r2SCAN+D3(BJ) gives gallium tantalate (GaTaO4) [C2/m, no. 12] a mean electronic relative permittivity of 3.948 and a long-wavelength refractive index (mean over directions) of 1.987.
PET-MAD-S 1.6 (machine-learned potential) predicts that tetragonal zirconia (biaxially strained by +1% in the (100) plane) has an energy relative to the unstrained cell of 2.020 meV/atom and a mean in-plane stress, positive in tension of 2.789 GPa.